Calculated properties

crystal & functional & remark & thermochemical threshold energy at 0 K [eV] \\
\hline
F⁻ production by DEA to gas-phase IrF$_3$ with IrF$_2$ as the neutral fragment & r²SCAN-D4//ωB97X-D3(BJ) & not checked against measurements & 0.35 \\